Computed values

Compound	Symmetry	System	Theory	Remark	Result
zinc-blende AlP	F-43m	interstitial fluorine atom (F_i), in the q = -1 charge state	r²SCAN + T-matrix	not checked against measurements; the defect's scattering is probably a little low; a charged defect's resonance can depend on the cell's size; rough, as an atom is too loosely held to be harmonic	minimum resonant phonon-scattering frequency, sharp or broad, from the phase shifts δ(ω) 1.8 THz
the gas-phase protolysis HfCl4 + PH3 → Hf(PH2)Cl3 + HCl	-	-	ωB97X-D3(BJ)	-	interatomic distance R(Hf-P) of the newly created bond in the first product 2.53 Å; Mayer bond order (MBO) of the newly formed Hf–P bond in the first product 1.11; q_Hirshfeld(Hf) in product 1 0.61 e; interatomic distance R(H-Cl) of the newly created bond in the second product 1.28 Å; second-product Mayer bond order for the newly created H–Cl bond 0.99
2H-WSe2	-	niobium dopant on a tungsten site next to an interstitial hydrogen atom (Nb_W–H_i), 2H polytype, at the measured lattice, charge 0, atom: Nb with 1 H at 1.98 Å, 6 Se at 2.55 to 2.59 Å and 2 W at 3.27 Å, part of the defect	HSE06 ΔSCF on r²SCAN geometries	such values missed their lab check, which had only other elements	Nb 3d core-level shift with respect to Nb_W in the -1 charge state 0.69 eV
nitrided SiO2 on the polar faces of 4H-SiC	-	added F atom (bonded to 1 Si at 1.60 Å; 0.8 Å into the amorphous SiO2 from the interface at the Si face (0001) of 4H-SiC) at a Si dangling bond (backed by three C) with added F (charge 0; at the interface at the Si face (0001) of 4H-SiC) in a stack	HSE06 ΔSCF	atoms' shifts narrowly missed their lab check; one small model of the interface	F 1s XPS peak position in binding energy (4H-SiC VBM at zero, calibrated to one measured peak) 684.09 eV
Si absorbed interstitially just under the (110) surface of Nb	-	most stable subsurface site at depths of 2.15 to 4.3 Å, 1.6 Si per nm²	RPBE on rescaled rev-vdW-DF2 geometries	the same calculation in rev-vdW-DF2 missed its lab check on pure metals; metastable, as a structure with a displaced host atom lies lower	absorption energy (Si taken from solid Si, negative if exothermic) 1.72 eV; energy relative to the Si adatom 2.18 eV
4H-SiC	-	germanium dopant on a silicon site next to an interstitial fluorine atom (Ge_Si–F_i), 4H host, defect of charge -1 at the Si site having 4 C atoms between 1.88 and 1.89 Å away	r2SCAN meta-GGA	such values missed their lab check	initial-state ΔBE(C 1s) vs. defect-free crystal (single atom at r = 3.0 Å from defect center) -0.18 eV; initial-state Si 2p core-level binding-energy shift relative to the perfect crystal (single atom 3.1 Å from the defect center, lower value of the 2 inequivalent sites at that distance) -0.52 eV; initial-state Si 2p core-level binding energy shift relative to the pristine crystal for an atom 3.1 Å from the defect center (higher value of 2 inequivalent site types at that distance) -0.19 eV; initial-state C 1s core-level binding-energy shift relative to the perfect crystal, averaged over 2 atoms 3.3 Å from the defect center -0.81 eV; initial-state Si 2p core-level binding-energy shift relative to the perfect crystal, averaged over 2 atoms 3.4 Å from the defect center -0.58 eV; initial-state ΔBE(Si 2p) vs. defect-free crystal (single atom at r = 4.0 Å from defect center) -0.31 eV
perovskite-phase BaZrO3 with 2 interstitial hydrogen and 1 barium vacancy for every 8 formula units	-	lowest-energy ordering among those sampled, stress-free, SG Pmm2, pseudocubic lattice parameters ordered a ≤ b ≤ c	PBEsol on r²SCAN+rVV10 geometries	this method missed its lab check	ε∞,aa 4.80; ε∞ (E ∥ b) 4.81; high-frequency dielectric constant along c 4.58
titanium aluminum carbide Ti2AlC	P63/mmc	tin diffusing by the vacancy mechanism, on the Al sublattice, in a pair with one Al vacancy	r2SCAN meta-GGA	not checked against measurements; activation energies built on it missed their lab check	migration barrier within the (001) plane 0.89 eV; maximum saddle-point energy of the dopant-moving jumps, with the lowest dopant–vacancy pair as zero 0.79 eV
Ti-doped antipolar orthorhombic Pbca Hf0.5Zr0.5O2 with 12.5% of the cation sites occupied by Ti	-	epitaxially strained to the (111) plane of the polar phase at +2% biaxial strain, in its own lowest-energy orientation, single Hf14Zr14Ti4O64 SQS	r²SCAN+rVV10	-	Bader charge of Ti (average) 2.35 e; Bader charge of Hf (average) 2.73 e; Bader charge of Zr (average) 2.69 e; Bader charge of O (average) -1.33 e
amorphous multicomponent oxide with In, Ga and Zn cations in a mole ratio of 2:1:2	-	O atom (neighbours Zn at 2.05 Å (which has 4 O), In at 2.08 Å (4 O), In at 2.10 Å (6 O), In at 2.17 Å (5 O); 2.25 Å from the defect) at an O vacancy (charge +2; the missing O was bonded to 1 In and 3 Zn; nearest metals Zn at 1.9 Å, Zn at 2.4 Å, Zn at 2.4 Å, In at 2.6 Å and Zn at 3.1 Å)	HSE06 ΔSCF on r²SCAN geometries	not checked against measurements; a learned potential made the glass; without the cell's charged background, about 0.2 eV higher per unit of positive charge	O 1s chemical shift in binding energy, referenced to the average of all O sites in the defect-free film 0.62 eV
solute Ag at the Mo(110)/bcc-Ta(110) CSL heterointerface	-	area per solute 0.63 nm², surface cell ratio 9:8, relative rotation 19.5°, residual Ta strain 1.1% / 1.1%	r2SCAN meta-GGA	this method missed its lab check; an idealized interface, with no sites tried inside the Ta; an atom of the conductor has entered the other material	change in ideal work of separation per segregant atom, Rice-Wang thermodynamic model, segregant on the Ta fracture surface (negative if embrittling) -2.80 eV; work of separation with solute minus that without, per area (solute on the Ta side of the fracture) -0.71 J/m^2
C in place of Si at the coincident-lattice interface between the Si-terminated (111) face of NiSi2 and the O-terminated (0001) face of α-quartz SiO2	-	solute at an Si site, 2.2 Å from the interface plane, 0.88 nm² of interface per solute atom, matching 7:4 surface unit cells, rotated 19.1°, SiO2 at 2.4% and 2.4% strain	r2SCAN meta-GGA	not checked against measurements; an idealized interface, with no sites tried inside the SiO2; the partner has distorted	segregation energy from its most stable form, off the lattice sites beside an empty Si site, in bulk NiSi2 (negative if bound) -0.45 eV
bare Cu2O(111)	-	etch step *Cu + *OH + HCl(g) → *Cu-Cl + H2O(g) (HCl turning OH into H2O; once the site has reacted with 1 HCl), 1.24 nm² cell	RPBE//r²SCAN+rVV10	not checked against measurements; a barrierless path may exist; a higher saddle may lie on the way; other bonds change too; the saddle covers only a later part of the step; the surface is metastable, as it has a lower form	activation barrier relative to the adsorbed reactants -0.01 eV; transition-state energy relative to the separated reactants -0.01 eV; overall reaction barrier, taken as the greatest climb from any state to a later one on the energy profile including desorption 0.01 eV
gaseous B2(OH)4	-	name: tetrahydroxydiboron	binary-encounter-Bethe (BEB) theory on G0W0 levels//ωB97X-D3(BJ)	not checked against measurements	total electron ionization cross section at 100 eV 11.1 Å²; total electron ionization cross section at 200 eV 9.48 Å²; total electron ionization cross section at 500 eV 5.89 Å²; total electron ionization cross section at 1000 eV 3.65 Å²
Ga-site Ti near the a-HfO2/a-InGa3Zn2O8 interface	-	0.5 Å into the amorphous InGa3Zn2O8 from interface 2, at a site bonded to 4 O, Fermi level at the VBM of amorphous InGa3Zn2O8, against hcp Ti and α-Ga	r2SCAN meta-GGA	one site in one model; includes a wider rearrangement of the stack; not converged with the cell's size; not checked against measurements	formation energy (q = +1) -5.00 eV
W	Pm-3n	bismuth on a lattice site (Bi_W), most favorable crystallographically distinct site	RPBE on r²SCAN geometries	not checked against measurements	dissolution energy of Bi, referenced to bulk Bi 3.75 eV
titanium silicide TiSi	Pnma	Zn_i migration, setting with b shortest and a longest	r2SCAN meta-GGA	-	Bader charge on Zn at the saddle point -0.66 e; Zn magnetic moment at the saddle point 0 μB; saddle-point relaxation volume 21.6 Å³; shortest Zn–Ti separation in the transition-state geometry 2.20 Å; shortest Zn–Si separation in the transition-state geometry 2.22 Å
monoclinic ZrO2	P21/c	C on O's site next to Sr on Zr's site, charge +1, spin 1/2, on the O site with 3 Zr at a mean 2.09 Å, about C1 symmetry, nucleus: O with 1 C at 1.44 Å and 4 Zr at 2.24 to 2.71 Å, 1.44 Å from the atom with the most spin	r²SCAN on HSE06 geometries	this charge is never the stable one; in a test radical the isotropic part was over 25% off the all-electron value	¹⁷O Fermi contact term -13.7 MHz; anisotropic part b of the ¹⁷O hyperfine interaction (A∥ = a_iso + 2b) -7.97 MHz
clean (111) surface of aluminum	-	intact adsorbed HfCp(NMe2)3, surface concentration Γ = 0.91 nm⁻²	r²SCAN on r²SCAN+rVV10 geometries	-	Φ (with adsorbate) 2.53 eV
rutile GeO2	-	nickel dopant on a germanium site (Ni_Ge)	DD-RSH-CAM	this method missed its lab check	highest stable charge state 2 e; lowest stable charge state q -2 e
amorphous multicomponent oxide with In, Ga and Zn cations in a mole ratio of 1:3:2	-	O atom (bonded to 2 Ga and 1 Zn; 3.16 Å from the defect) at an O vacancy (charge +2; the missing O was bonded to 2 Ga and 1 Zn; nearest metals Ga at 1.9 Å, Zn at 2.6 Å, Ga at 2.6 Å, Ga at 3.3 Å and Zn at 3.4 Å)	r2SCAN meta-GGA	such values missed their lab check; a learned potential made the glass	NQCC C_Q for ¹⁷O -4.46 MHz; EFG asymmetry parameter η 0.49
zinc-blende GaAs	F-43m	Zn on Ga's site next to a vacancy of Ga, net spin 2 μB at charge 0 and 1 μB at charge -1	HISS	the same atoms are lower as another defect; it has rearranged away from the named sites; one vibration describes it poorly; from an extrapolated curve; such barriers missed their lab check, and real ones can be far lower	hole capture barrier Eb (classical, CCD, initial charge state q = -1) 0.07 eV
pristine (-111) facet of m-HfO2	-	Se atom (in HSe; bonded to H, and to 2 Hf of the surface) of reacted H2Se (split into HSe (on Hf) and H (on O)), surface concentration Γ = 0.76 nm⁻²	r²SCAN on r²SCAN+rVV10 geometries	other products may be lower	Bader effective charge of selenium in the ground state -0.50 e; final-state Bader charge of Se, including the core-hole charge -0.17 e; number of electrons gained by the adsorbate on core-hole formation from Bader analysis, which overestimates the charge transfer 0.34
SiH3Cl(ad) → SiH3(ad) + Cl(ad) on Ni/Si-terminated NiSi(111) precovered with CO at 8.6 × 10¹⁴ cm⁻²	-	supercell area of 1.16 nm²	rev-vdW-DF2	the barrier may be too high, as the path starts above the reactants' lowest state; the surface itself rearranges; the layer rearranges into a higher form than its reference, and a lower one may exist	Si-Cl bond length in the transition state (breaking bond) 2.33 Å; magnitude of the imaginary frequency at the transition state in the rigid-slab approximation 233 1/cm; net adsorbate charge at the transition state from Bader analysis -0.18 e; ZPE difference between transition state and initial state -0.03 eV
zinc-blende InP	F-43m	P on In's site next to a vacancy of In, charge -1, Cs symmetry, local vibrational mode: the highest of 10 found about its light atoms, mainly a stretch of P-P	r2SCAN meta-GGA	further local modes may be missing	ω_harm 409 1/cm; vibrational wavenumber in the harmonic approximation using a cell with 64 sites and a single k point 416 1/cm
an O vacancy with added H near the interface of SiO2 on relaxed Si0.5Ge0.5(001)	-	0.0 Å into the amorphous SiO2 from interface 1	TASK	one site in one model; the same calculation in HSE06 missed its lab check	ε(+1/-1) − E_VBM, Si0.5Ge0.5 0.15 eV
reaction of Ti(OH)3Cl with H2O to form Ti(OH)4 and HCl in the gas phase	-	-	ωB97M-V//ωB97X-D3(BJ)	-	κ_Eckart (highest TS, 100 °C) 1; κ_Eckart (highest TS, 200 °C) 1; κ_Eckart (highest TS, 300 °C) 1; κ_Eckart (highest TS, 400 °C) 1
amorphous In-Zn oxide (In:Zn = 1:3)	-	In atom (bonded to 6 O; 4.00 Å from the defect) at an O vacancy holding two H (charge 0; as two H on metals; the missing O was bonded to 3 In and 1 Zn; nearest metals In at 1.7 Å, Zn at 2.3 Å, In at 2.4 Å, In at 2.7 Å and In at 3.6 Å)	r2SCAN meta-GGA	not checked against measurements; a learned potential made the glass; with the core hole its sign may differ	ΔEB(In 1s, initial state) with respect to the pristine-film In average 0.06 eV; initial-state In 1s core-level shift (CLS) from the same atom's binding energy in the pristine structure -0.08 eV
V_O + 2H defect close to the HfO2/GaN(0001) interface	-	depth 0.8 Å in a-HfO2 from interface 1 with the Ga face (0001) of GaN	HISS	one site in one model; includes a wider rearrangement of the stack; a lower structure may be missing; not checked against measurements	reaction energy ΔE of passivation by atom exchange with H2 molecules, for a Fermi level in the middle of the GaN band gap (ΔE < 0 if exothermic) -1.49 eV
single S atom on free-standing monolayer 1H-WSe2 with two Se vacancies, one per face, as close together as possible	-	-	r²SCAN+rVV10	r2SCAN+rVV10 missed the one such barrier measured; bonds of the sheet break open	ETS for permeation (relative to the free atom) -3.91 eV; ETS for crossing the sheet vs an adatom on the pristine sheet -2.30 eV
quartz (SiO2)	P3221	magnesium dopant on a silicon site next to a zirconium dopant on a silicon site (Mg_Si–Zr_Si), charge -2, atom: Zr with 4 O at 1.84 to 2.00 Å, part of the defect	r²SCAN ΔSCF	such values missed their lab check, which had only other elements	Zr 3d core-level shift with respect to Zr_Si in the 0 charge state -2.54 eV; Zr 3d BE shift due to initial-state effects, relative to the Zr-on-Si defect at q = 0 -2.57 eV; final-state component of the Zr 3d CLS (vs. Zr_Si with q = 0) 0.03 eV
gaseous TeCl(OtBu)⁻	-	doublet, anion of: (tert-butoxo)chlorotellurium	ωB97X-D3(BJ)	-	zero-point energy EZP 3.421 eV